DFT results

We ran DFT-PBEsol on the neutral Te vacancy in ordered MnTe0.5Se0.5 in R-3m, rhombohedral (28 atoms/cell) and found that its mean outward relaxation of the nearest neighbours around the defect is 0.449 Å and its displacement d_max of the most displaced host atom is 0.487 Å. We ran DFT-PBE on the neutral O vacancy (next to 1 Al and 1 Ta) in barium aluminum tantalate in P4/mmm, tetragonal (40 atoms/cell) and found that its mean outward relaxation of the nearest neighbours around the defect is 0.188 Å and its displacement d_max of the most displaced host atom is 0.189 Å. When neutral Ba on the Nb site in Nb2SrBaO6 in P4/mmm, tetragonal (30 atoms/cell) is calculated with DFT-PBE, the mean outward relaxation of the nearest neighbours around the defect is 0.279 Å and the displacement d_max of the most displaced host atom is 0.938 Å. When the neutral Cs vacancy in cubic perovskite cesium cadmium fluoride (40 atoms/cell) is calculated with DFT-PBE, the mean outward relaxation of the nearest neighbours around the defect is 0.105 Å and the displacement d_max of the most displaced host atom is 0.105 Å. When a neutral O vacancy (site 2 of 3) in RuIr3O8 in Cmmm (24-atom cell) is calculated with DFT-PBE, the mean outward relaxation of the nearest neighbours around the defect is -0.129 Å and the displacement d_max of the most displaced host atom is 0.213 Å. We ran DFT-PBE on the neutral Mo vacancy in Al2Mo in P4/mmm, tetragonal (36 atoms/cell) and found that its mean outward relaxation of the nearest neighbours around the defect is -0.036 Å and its displacement d_max of the most displaced host atom is 0.073 Å. We ran DFT-PBEsol on the neutral S vacancy in Na2BaS2 in P-3m1, trigonal (30 atoms/cell) and found that its mean outward relaxation of the nearest neighbours around the defect is 0.010 Å and its displacement d_max of the most displaced host atom is 0.074 Å. We ran DFT-PBE on the neutral O vacancy (next to 2 Hf and 1 Zr) in ordered Hf0.5Zr0.5O2 in Cmmm, orthorhombic (24 atoms/cell) and found that its mean outward relaxation of the nearest neighbours around the defect is -0.015 Å and its displacement d_max of the most displaced host atom is 0.072 Å. When neutral As on the Pd site in Pd2SrAs2 in I4/mmm, tetragonal (25 atoms/cell) is calculated with DFT-PBE (remark: doubtful: the cell's symmetry or starting geometry may have kept it from a lower structure), the mean outward relaxation of the nearest neighbours around the defect is 0.233 Å and the displacement d_max of the most displaced host atom is 0.235 Å. When the neutral Si vacancy in ZrSiC2 in Pmc21, orthorhombic (32 atoms/cell) is calculated with DFT-PBE, the mean outward relaxation of the nearest neighbours around the defect is 0.013 Å and the displacement d_max of the most displaced host atom is 1.203 Å. We ran DFT-PBEsol on a neutral Si vacancy in SiGe in Pmma (under +3% of biaxial strain in the (010) plane ({110} on the underlying cubic axes), 32-atom cell) and found that its mean outward relaxation of the nearest neighbours around the defect is -0.093 Å and its displacement d_max of the most displaced host atom is 0.328 Å. When the neutral In vacancy (site 3 of 3) in ordered In0.5Ga0.5Te in Pm, monoclinic (24 atoms/cell) is calculated with DFT-PBEsol, the mean outward relaxation of the nearest neighbours around the defect is -0.030 Å and the displacement d_max of the most displaced host atom is 0.269 Å. We ran DFT-PBEsol on the neutral Cu vacancy (site 2 of 2) in CdCu2SiSe4 in I-4, tetragonal (32 atoms/cell) and found that its mean outward relaxation of the nearest neighbours around the defect is -0.141 Å and its displacement d_max of the most displaced host atom is 0.163 Å. We ran DFT-PBEsol on the neutral Cd vacancy in ordered Cd0.5Zn0.5O in R3m, rhombohedral (28 atoms/cell) and found that its mean outward relaxation of the nearest neighbours around the defect is 0.015 Å and its displacement d_max of the most displaced host atom is 0.162 Å. When neutral Si on the Ge site (site 2 of 4) in GeSi2 in P3m1, trigonal (48 atoms/cell) is calculated with DFT (LDA), the mean outward relaxation of the nearest neighbours around the defect is -0.032 Å and the displacement d_max of the most displaced host atom is 0.038 Å. When neutral Hg on the Mn site in CsCl-type HgMn (32 atoms/cell) is calculated with DFT-PBE, the mean outward relaxation of the nearest neighbours around the defect is 0.082 Å and the displacement d_max of the most displaced host atom is 0.082 Å. We ran r2SCAN+D3(BJ) on the neutral In vacancy (next to 1 In and 3 Se) in GaIn3Se3S in P3m1, trigonal (32 atoms/cell) and found that its mean outward relaxation of the nearest neighbours around the defect is 0.058 Å and its displacement d_max of the most displaced host atom is 1.290 Å. We ran PBE+D3(BJ) on the neutral Hf vacancy in ordered Hf0.5Ti0.5Se2 in P-3m1, trigonal (24 atoms/cell) and found that its mean outward relaxation of the nearest neighbours around the defect is -0.040 Å and its displacement d_max of the most displaced host atom is 0.045 Å. We ran DFT-PBEsol on the neutral Al vacancy (site 1 of 2) in Al2GaScO6 in R3, rhombohedral (40 atoms/cell) and found that its mean outward relaxation of the nearest neighbours around the defect is 0.211 Å and its displacement d_max of the most displaced host atom is 0.244 Å. When the neutral Al vacancy in AlInNSb in P3m1, trigonal (36 atoms/cell) is calculated with DFT-PBEsol, the mean outward relaxation of the nearest neighbours around the defect is 0.034 Å and the displacement d_max of the most displaced host atom is 0.441 Å. We ran DFT-PBEsol on the neutral La vacancy (site 3 of 5) in YLa5O9 in P3m1, trigonal (45 atoms/cell) and found that its mean outward relaxation of the nearest neighbours around the defect is 0.348 Å and its displacement d_max of the most displaced host atom is 0.909 Å. When a neutral Nb-on-Hf antisite in HfZrNbN3 in I4mm (30-atom cell) is calculated with DFT-r2SCAN, the mean outward relaxation of the nearest neighbours around the defect is 0.052 Å and the displacement d_max of the most displaced host atom is 0.098 Å. When neutral Ag on the Sn site in SnAgLi2 in Fm-3m, cubic (32 atoms/cell) is calculated with DFT-r2SCAN, the mean outward relaxation of the nearest neighbours around the defect is -0.043 Å and the displacement d_max of the most displaced host atom is 0.043 Å. When the neutral O vacancy (next to 3 Mn) in Mn3Zn2O8 in P63mc, hexagonal (26 atoms/cell) is calculated with DFT-PBE, the mean outward relaxation of the nearest neighbours around the defect is 0.002 Å and the displacement d_max of the most displaced host atom is 0.045 Å. We ran DFT-PBE on the neutral N vacancy (next to 2 Nb and 4 Ti) in Nb2TiCN2 in I4mm, tetragonal (30 atoms/cell) and found that its mean outward relaxation of the nearest neighbours around the defect is 0.098 Å and its displacement d_max of the most displaced host atom is 0.136 Å. We ran DFT-PBEsol on neutral Zr on the Hf site in ZrHfSr2O6 in Pmna, orthorhombic (40 atoms/cell) and found that its mean outward relaxation of the nearest neighbours around the defect is 0.010 Å and its displacement d_max of the most displaced host atom is 0.015 Å. When the neutral O vacancy (next to 1 Al, 2 Ga and 3 Li) in Al2GaLi3O6 in C2/m, monoclinic (36 atoms/cell) is calculated with DFT-PBEsol, the mean outward relaxation of the nearest neighbours around the defect is 0.022 Å and the displacement d_max of the most displaced host atom is 0.178 Å. When the neutral Ge vacancy (site 1 of 2) in ZnMgGe2O6 in R3, rhombohedral (40 atoms/cell) is calculated with DFT-PBEsol, the mean outward relaxation of the nearest neighbours around the defect is 0.227 Å and the displacement d_max of the most displaced host atom is 0.321 Å. We ran DFT-r2SCAN on a neutral S vacancy in defect chalcopyrite ZnGa2S4 in I-4 (35-atom cell) and found that its mean outward relaxation of the nearest neighbours around the defect is -0.114 Å and its displacement d_max of the most displaced host atom is 0.526 Å. When a neutral H vacancy in inverse perovskite LiSrH3 in Pm-3m (40-atom cell) is calculated with DFT-PBEsol, the mean outward relaxation of the nearest neighbours around the defect is 0.012 Å and the displacement d_max of the most displaced host atom is 0.036 Å. We ran DFT-PBEsol on the neutral Se vacancy (site 1 of 2) in Hg3Cd3Se2Te4 in P1, triclinic (24 atoms/cell) and found that its mean outward relaxation of the nearest neighbours around the defect is -0.044 Å and its displacement d_max of the most displaced host atom is 1.557 Å. When a neutral Cl vacancy (next to 6 K) in CsK3Cl4 in Pm-3m (32-atom cell) is calculated with DFT-PBE, the mean outward relaxation of the nearest neighbours around the defect is 0.082 Å and the displacement d_max of the most displaced host atom is 0.082 Å.